First-principles data

HSE06 ΔSCF on r2SCAN+rVV10 geometries predicts that a Si atom (in H2ISi; bonded to 2 H and I, and to F of the surface) of reacted SiH2I2 (split into FH2ISi (with F from the slab, with no bond to the surface) and I (on Si)) on Si(100)-(2×1) with two F atoms per dimer, one at each end (adsorbed at an areal density of 0.85/nm²) (remark: its lab check passed, but had no case like this; other products may be lower) has a Si 2p3/2 binding energy (referenced to the vacuum level of the adsorbate-free surface, calibrated to one measured line) of 108.01 eV and a Si 2p3/2 CLS relative to the substrate component of 2.29 eV.